Calculated properties

Calculations on Ir3Rh [P63/mmc] with BLYP yield a N(E) within ~0.4 eV of EF of 1.198 states/eV per atom.